Simulation summary

a-(ZnO)0.73(GeO2)0.212(Al2O3)0.058
functional: r2SCAN+rVV10
remark: a learned potential made the glass
mass density ρm: 5.020 g/cm³
modulus of elasticity in tension: 88.2 GPa
average cation coordination number: 4.25
average distance between bonded atoms: 1.924 angstrom
energy of formation from the elements: -1.81 eV per atom